Computed values

AlCrRh4Ga2 in No. 123, at 3 GPa; MACE-MPA-0 (machine-learned potential); volume per atom 13.7 Å³ per atom
Nb2Pd in Fmmm; rev-vdW-DF2; S-wave velocity of the polycrystalline material 2.618 km s⁻¹; θ_D from the mean sound velocity 341.1 K
MoPt3 in R-3m; EAM (force field); elastic stiffness coefficient c44 37.82 GPa; Poisson's ratio ν_H in the Hill approximation 0.409; polycrystalline P-wave velocity 3.967 km s⁻¹; S-wave velocity of the polycrystalline material 1.556 km s⁻¹; θ_D from the mean sound velocity 212.0 K
TaCo2Al3 in No. 123; SevenNet-0 (machine-learned potential); volume per atom 13.5 Å³ per atom
Cd3SSe2 in No. 156; DFT (r2SCAN); m_e* 0.11 mₑ
Sr3Ir in P6322; TM; density of electronic states g(E) within roughly 0.2 eV on either side of the Fermi level 0.577 states/eV per atom
rock-salt indium(III) phosphide; r²SCAN-L; density of electronic states g(E) within roughly 0.2 eV on either side of the Fermi level 0.544 states/eV per atom; average band velocity magnitude at E_F 6.514 10⁵ m/s
RuPtCu2Al2 in No. 42; hybrid DFT (HSE06); volume per atom 14.0 Å³ per atom
La3Rh2InGa2 in No. 38; PBEsol+DMFT; theoretical E_gap 0.00 eV
SnAs4Se7 in No. 164, +2.4% axial strain in the [11-20] direction; TASK; theoretical E_gap 0.41 eV
B5PAs3Sb in R3m, +1% biaxial strain in the (0001) plane, other dimensions held; r²SCAN+D3(BJ); hole conductivity effective mass (directional harmonic mean) 0.271 mₑ
Pt3HgIn2 in No. 123; DFT (r2SCAN) (remark: without LO-TO splitting); highest Γ-point phonon frequency 160 cm^-1